FeIrPrSi₂ (P4/nmm, No. 129)
functional: PBE
energy of formation: -0.72 eV per atom